Calculated properties

With PET-OMat-S (machine-learned potential), we obtain for trigonal Cd5HgTe6 in P31m (remark: without LO-TO splitting) a highest optical phonon frequency at Γ of 140 cm⁻¹.
With DFT-r2SCAN, we obtain for rhombohedral Al6As3GaP4 in R3m ((11-20)-plane biaxial strain: +1%) (remark: without LO-TO splitting) a highest optical phonon frequency at Γ of 463 cm⁻¹.
With DFT-HSE06, we obtain for trigonal OsPt2 in P-3m1 (remark: without LO-TO splitting) a highest optical phonon frequency at Γ of 176 cm⁻¹.
Calculations on rhombohedral NaRhSSe in R3m with DFT-PBEsol (remark: without LO-TO splitting) yield a highest optical phonon frequency at Γ of 297 cm⁻¹.